Computed values

* tetragonal Nb4VRu5 [P4/mmm, No. 123]: r2SCAN free-carrier plasma frequency 4.87 eV, rms Fermi velocity ⟨v_F²⟩^(1/2) 3.79 ×10⁵ m/s, resistivity–mean free path product (ρλ) 8.95 ×10⁻¹⁶ Ω m², smallest principal plasma frequency 3.38 eV, maximum plasma frequency 5.47 eV, best-axis ρλ 7.42 ×10⁻¹⁶ Ω m²
* monoclinic LiYBr4 [P2/m, No. 10]: HSE06 calculated VBM–CBM gap 4.11 eV
* trigonal CsKHg2Sb2 [P-3m1, No. 164]: r2SCAN+rVV10 mean atomic volume 36.2 Å³ per atom
* monoclinic Sn2SeS [P2_1/m, No. 11]: r2SCAN+SOC energy separation of the spin-split valence bands 0.00 meV, spin-splitting parameter α of the valence band 0.00 eV Å, spin-splitting energy ΔE (CB) 0.00 meV, k-linear conduction-band spin-splitting coefficient 0.00 eV Å
* orthorhombic Mg7Ni2In2 [Immm, No. 71]: r2SCAN ρλ along the worst axis 16.3 ×10⁻¹⁶ Ω m²
* monoclinic Tb4Mg3Co2 [P2/m, No. 10]: r2SCAN stiffness coefficient c11 66.4 GPa, stiffness coefficient c12 36.7 GPa, stiffness coefficient c13 35.2 GPa, stiffness coefficient c22 74.1 GPa, stiffness coefficient c23 37.4 GPa, stiffness coefficient c33 62.7 GPa
* tetragonal BaSrBi [P4/nmm, No. 129]: r2SCAN+rVV10 absolute value of the nuclear quadrupole coupling constant of strontium 26.7 MHz, highest zero-field quadrupole resonance frequency of the Sr nuclei 4.46 MHz, EFG tensor eigenvalue Vzz for Bi 7.19 ×10²¹ V/m², EFG asymmetry (Bi) 0.00, absolute value of the nuclear quadrupole coupling constant of bismuth 73.3 MHz, highest zero-field quadrupole resonance frequency of the Bi nuclei 12.2 MHz
* LaMg4Ru [Pmma]: r2SCAN ratio of absorption cross-section to particle volume for a small sphere suspended in water at wavelengths of 400 to 700 nm 21 μm²/μm³, ratio of absorption cross-section to particle volume for a small sphere suspended in water at wavelengths of 700 to 1350 nm 5.8 μm²/μm³
* tetragonal ZrNbSn [I4/mmm, No. 139]: r2SCAN number of 5p electrons per tin atom in filled states 3.0, mean energy of the filled tin 5p states measured from the Fermi level -2.76 eV
* tetragonal TiPd6Ag [P4/mmm, No. 123]: r2SCAN mean atomic volume 15.1 Å³ per atom
* triclinic Mn4O7F [P1, No. 1]: r2SCAN+U charge-current spin polarization Pj 100 %
* MgCoSn4 [P4/mmm]: r2SCAN enthalpy of formation 0.06 eV/atom